Crystal  Symmetry  experiment  Theory  Remark  Heat of formation [eV per atom]
hexagonal barium difluoride  -  BaF2 (Fm-3m): formation enthalpy -4.147 eV/atom (single crystal, 298 K)  optB88-vdW  -  -4.23
Li2Ga2SeTe3  C2  -  DFT (LDA)  -  -0.66
Mg4HgS5  R3m  -  DFT-r2SCAN  -  -1.37
LuCuSn  P63/mmc  -  vdW-DF-cx  doubtful: it includes the strain energy of another functional's geometry  -0.49